First-principles data

| formula | case | method | total spin population on the Si atoms [electrons] | total spin population on the Sn atoms [electrons] | total spin population on the Zn atoms [electrons] |
|---|---|---|---|---|---|
| c-Si | Zn_Si-Sn_Si complex, -1 charge state, S = 1/2, near-C3v symmetry | r²SCAN on HSE06 geometries | 0.57 | 0.28 | 0.14 |